First-principles data

Compound & Space group & Theory & Bulk elastic modulus [GPa] \\
\hline
TaFeRu$_{2}$ & Fm$\bar{3}$m, no. 225 & DFT (PBEsol) & 259 \\
La2Ag4CaCd & P4/mmm & DFT (PBE) & 51 \\